Computed values

Task: estimate the B2GP-PLYP-D3(BJ)//ωB97X-D3(BJ) result for the gas-phase dissociative ionization e⁻ + FeH(CO)3 → Fe(CO)3 + H⁺ + 2 e⁻ (remark: not checked against measurements; spin-contaminated).
Answer: thermochemical threshold energy at 0 K 16.33 eV